Task: estimate the r2SCAN+rVV10 result for the clean (10-10) surface of GaN following HBr adsorption to a coverage of 9.1 molecules/nm² (0.99 nm^2 surface supercell) (remark: a rebuilt layer, which a real surface needn't reach; from a provisional projection).
Answer: ⟨ICOHP⟩ of intact N–Ga back bonds, before modification, surface N sites taking up 1 added H -6.79 eV and average N-Ga back-bond ICOHP after surface modification (unbroken bonds, surface N with 1 added H) -5.67 eV